Formula & Space group & Functional & Ordinary-ray index of refraction at a wavelength of 589 nm & nc(589 nm) \\
\hline
HgUBr₃ & R3̄, no. 148 & r2SCAN+rVV10 shifted to the HSE06 gap & 2.10 & 2.18 \\